{"formula": "H/Ge(100)-(2×1) (1 H per dimer atom) vs a-SiO2 (OH density 4.1 nm⁻²)", "case": "initial uptake of SnCl4 with no inhibitor, precursor pressure at the surface 10 Pa", "xc": "transition-state theory on optB88-vdW//r2SCAN+rVV10 (no better than guessing on published processes)", "remark": "r2SCAN+rVV10 missed its lab check on sticking probabilities; first steps on ideal surfaces, not a film's selectivity; one patch of a glass that a learned potential made; the slab has a lower form; this approach missed its lab check on selectivity; uptake on H-terminated Ge is rough; uptake on SiO2 may be too low", "decadic logarithm of the rate of uptake on H-terminated Ge normalised to that on SiO2 (550 °C)": -1.7}